Computed values

Zn2Zr3O8 (P63mc) was studied in DFT-HSE06, where its calculated band gap E_g equals 4.95 eV.
Ti4AgGaC2 (P63/mmc) was studied in DFT-r2SCAN (remark: the magnetic order is undecided), where its magnetization M equals 0.07 Bohr magnetons per atom.
Within DFT-r2SCAN, the (001) surface of BaNi2Cd (Pmma) is found to have an electron work function of 2.56 eV.
Within DFT-r2SCAN, Mg4Ag3Zn (R-3m) is found to have a formation enthalpy of -0.18 eV per atom.